Ga$_2$B$_4$As$_3$Sb$_3$ (space group P3m1, #156); DFT (LDA) (remark: doubtful: it includes the strain energy of another functional's geometry); formation energy per atom 0.17 eV/atom
AgLiHgSiSe$_4$ (space group I$\bar{4}$, #82); DFT-PBEsol; formation energy per atom -0.47 eV/atom
Zr$_2$SnS$_3$Se$_3$ (space group P3m1, #156); optB88-vdW (remark: doubtful: it includes the strain energy of another functional's geometry); formation energy per atom -1.14 eV/atom
Hf$_2$TiSiC$_4$ (space group P3m1, #156); vdW-DF-cx; formation energy per atom -0.19 eV/atom
Ba$_4$BiSbO$_8$ (space group Cmmm, #65); BEEF-vdW; formation energy per atom -2.31 eV/atom
Rb2HgBi (space group Cmcm); SG4; formation energy per atom -0.21 eV/atom
BaMgSb (space group I4/mmm, #139); PET-OMat-S (machine-learned potential); formation energy per atom -0.70 eV/atom
SrZn$_2$As$_2$ (space group P$\bar{3}$m1, #164); DFT-r2SCAN; formation energy per atom -0.82 eV/atom
tetragonal double perovskite Sr$_2$GaSbO$_6$; r2SCAN+rVV10 (remark: doubtful: it includes the strain energy of another functional's geometry); formation energy per atom -2.60 eV/atom
Hf2TaMoS4Se4 (space group C2/m); DFT (LDA) (remark: not the ground state; doubtful: it includes the strain energy of another functional's geometry); formation energy per atom -1.06 eV/atom
GeSnSe$_2$ (space group P4/mmm, #123); SCAN; formation energy per atom -0.22 eV/atom
TaMnTe$_4$ (space group P2/m, #10); r2SCAN+rVV10; formation energy per atom -0.39 eV/atom